Crystal & Symmetry & System & Theory & Closest Br-Ir contact [angstrom] & Br offset from the closest perfect-lattice Ir position (a vacancy) [angstrom] \\
\hline
cubic Ir & Fm-3m, No. 225 & Br bound to a monovacancy, nearest neighbors of Br: 12 Ir & DFT-r2SCAN & 2.51 & 0.29 \\